Computed values

compound, case, functional, remark, contribution of the assigned motion to the band [%]
amorphous SiO2 with 4.1 OH per nm², "band of the skeletal bend at N bonded to two C and Hf (mixed with the skeletal bend at Hf bonded to two N and two O; one mode per cell) at the reacting site before the step (O)2Hf(NEtMe)2* + H2O → (O)2Hf(NEtMe)(OH)* + HNEtMe (earlier: Hf(NEtMe)4 binds at O-H and loses NEtMe as HNEtMe, then the grafted group loses NEtMe as HNEtMe to another O-H), 1.5 nm² cell", r2SCAN+rVV10, "one small patch, and a learned potential made the glass", 41
Mo(110) (clean), "band of the bend of CH bonded to two C and two Mo (mixed with the C-C stretch of CH bonded to two C and two Mo; the 3rd highest in wavenumber of 7 such; 2 modes per cell) at the reacting site before the step C5H5* → C5H4* + H* (earlier: Cp is adsorbed alone), 1.1 nm² cell", r2SCAN+rVV10, -, 71
a-InGaZnO4 surface at a coverage of 6.9 OH/nm², "band of the twist of SiH2 bonded to N and O (mixed with the C-C stretch of CH3 bonded to C; one mode per cell) at the reacting site before the step O-SiH2(NHtBu)* + H2O → O-SiH2(OH)* + tBuNH2 (earlier: SiH2(NHtBu)2 binds at O-H and loses NHtBu as tBuNH2), 1.2 nm² cell", r2SCAN+rVV10, "one small patch, and a learned potential made the glass", 47
β-Si3N4(0001) with surface densities of 6.0 nm⁻² for NH2 and 6.0 nm⁻² for NH, "band of the wag of NH2 bonded to Hf and Si (one mode per cell) at the reacting site after the step N-H* + Hf(NMe2)4 → N-Hf(NMe2)3* + HNMe2, 1.5 nm² cell", r2SCAN+rVV10, the product may have lower forms, 67